Hf<sub>4</sub>GaC<sub>2</sub> (Cmcm) / r2SCAN+rVV10 / cell volume per atom 15.6 Å3/atom
bridgmanite (MgSiO<sub>3</sub>), (1 2 1) surface / r²SCAN / specific surface energy 1.38 J/m²
Li5GaGe2O8 (P21), (021) surface / r²SCAN / specific surface energy 0.91 J/m²
Sr4PdO6 (R-3c) / r²SCAN / magnetic moment 0.00 μ_B/atom
Mg<sub>2</sub>CdSe<sub>3</sub> (Cmc2<sub>1</sub>) / DD-RSH-CAM with spin-orbit coupling / calculated E<sub>gap</sub> 3.58 eV
Mo16CoNi31 (Fmm2) / r²SCAN / bulk modulus B 255 GPa
Ne<sub>63</sub>Ag (Fm-3m) / rev-vdW-DF2 / cell volume per atom 23.2 Å3/atom
CaB<sub>2</sub>C<sub>6</sub> (Fmm2) / r²SCAN / enthalpy of formation -0.21 eV atom⁻¹
CeCoAl<sub>4</sub> (Pmma) / r²SCAN (remark: the magnetic order is undecided) / magnetic moment 0.18 μ_B/atom
AgSbTe (Pnma), neutral tellurium vacancy, Te-rich / r2SCAN+rVV10 / E<sub>form</sub> 1.27 eV
V<sub>6</sub>CoPd (Pm-3), (2 1 0) surface / r²SCAN / vacuum work function 4.33 eV
Co<sub>2</sub>Ni (I4/mmm) / r²SCAN / cell volume per atom 10.7 Å3/atom
YNbSi (P4/nmm) / PBEsol / enthalpy of formation -0.69 eV atom⁻¹
MnSbSe<sub>4</sub> (C2/m) / r2SCAN+rVV10 / elongation of the Wulff shape 1.31 / flatness of the minimum-surface-energy crystal shape 2.21 / fractional area of the dominant set of symmetry-equivalent faces on the Wulff polyhedron 50 % / weighted surface energy of the Wulff shape 0.31 J/m² / E<sub>f</sub> of a 5 nm nanoparticle -0.355 eV atom⁻¹ / particle sphericity from the Wulff construction 0.80
Pd<sub>16</sub>O (I-43m) / r²SCAN (remark: the magnetic order is undecided) / magnetic moment 0.15 μ_B/atom
BaY<sub>2</sub>NiO<sub>5</sub> (Immm) / r²SCAN / shear modulus of elasticity 76 GPa / modulus of elasticity in tension 195 GPa
SmFe2SiC (Cmcm), (112) surface, slab: large / learned potential, on a structure that it relaxed and DFT didn't / ΔE_H* (MLFF energy and relaxation, not DFT-relaxed) -1.01 eV
Nd3AgSiS7 (P63) / r2SCAN+rVV10 / shear modulus of elasticity 39 GPa / modulus of elasticity in tension 99 GPa
TlAg<sub>16</sub>B<sub>15</sub>Se<sub>32</sub> (I-4) / r²SCAN / theoretical density 6.11 g cm⁻³ / signed distance to the hull of all other phases (positive above) 67 meV/atom / cohesive energy 3.59 eV atom⁻¹
Sr<sub>3</sub>Al<sub>2</sub>As<sub>4</sub> (C2/c) / r2SCAN+rVV10 / elongation of the Wulff shape 1.05 / flatness of the minimum-surface-energy crystal shape 1.126 / fractional area of the dominant set of symmetry-equivalent faces on the Wulff polyhedron 20 % / weighted surface energy of the Wulff shape 0.77 J/m² / E<sub>f</sub> of a 5 nm nanoparticle -1.004 eV atom⁻¹ / particle sphericity from the Wulff construction 0.93
Pd5InAs (P4/mmm), (113) surface / r²SCAN / specific surface energy 1.40 J/m²
CuMg2InTe4 (I-42m) / an optimally tuned hybrid (PBE-based, with a spin-orbit correction) / calculated direct–fundamental bandgap difference (optimally tuned hybrid functional) 0.00 eV
MgZn<sub>2</sub>S<sub>3</sub> (Fdd2) / HSE06 / calculated E<sub>gap</sub> 3.76 eV
Ta<sub>2</sub>PtBe<sub>2</sub> (P4/mbm), (3 0 1) surface / r²SCAN / specific surface energy 3.17 J/m²